Calculated properties

r2SCAN+rVV10 gives Tl2WMoO8 in P3 a ΔHf of -1.7 eV atom⁻¹. HSE06 gives TiCaN2 in Pmmn, #59 a ΔHf of -1.5 eV atom⁻¹. r²SCAN predicts that TlZr3N in Pm-3m, #221 has a ΔHf of -0.8 eV atom⁻¹. r2SCAN+rVV10 predicts that CuSe3Cl in C2/m, #12 has a ΔHf of -0.2 eV atom⁻¹. r²SCAN predicts that Ag4TeS7 in R3, #146 has a ΔHf of -0.1 eV atom⁻¹. r²SCAN predicts that AcRu2In2B in P3 has a ΔHf of -0.2 eV atom⁻¹. r2SCAN+rVV10 gives titanium dibromide in P-3m1, #164 a ΔHf of -1.4 eV atom⁻¹. In the lab, it shows a formation enthalpy of -402 kJ/mol (298 K). r²SCAN gives LuTiO3Cl in C2/m a ΔHf of -3.4 eV atom⁻¹.